H/Si(001)-(2×1), reaction SnCl4(g) + H* → SnCl3* + HCl(g) (exchange with a surface group; the two bonds swap partners) at a surface Ge atom next to Si, periodic surface cell, 2.36 nm² by transition-state theory on HSE06-D3(BJ)//r2SCAN+rVV10 (remark: not checked against measurements; a lower path may exist) -> log10 k (s⁻¹) for barrier crossing from the adsorbed state, 800 °C 7.4, log10 k (s⁻¹) for barrier crossing from the adsorbed state, 1000 °C 8.3
gas-phase dissociation MnCp2 → MnCp + Cp by ωB97M-V//ωB97X-D3(BJ) (remark: not checked against measurements; a ground state's spin is unsure) -> energy required to break the bond at T = 0 K 3.05 eV
α-aluminum oxide, Se dopant on an O site (SeO), M_tot = 0 μ_B at q = +6, M_tot = 1 μ_B at q = +5 by DD-r2SCAN (remark: it has rearranged away from the named sites; an unsure charge correction; such values missed their lab check) -> reorganisation energy λ for q = +6, starting at the q = +5 equilibrium geometry 1.52 eV, reorganisation energy λ for q = +5, starting at the q = +6 equilibrium geometry 3.09 eV
oxygen interstitial (O_i) in amorphous InGaZnO4, where the defect of charge 0 is a peroxide species, first O coordinated to Ga at 1.91 Å and In at 2.13 Å, second to In at 2.19 and 2.33 Å by DFT-r2SCAN (remark: a learned potential made the glass; not checked against measurements, and a related check on crystals missed; a single hole may be bound too weakly; one site in one model; includes a lasting rearrangement of the glass) -> correlation energy U -0.15 eV